First-principles data

DD-RSH-CAM gives Ir4As4Te3Se in R3 a theoretical band gap of 1.33 eV.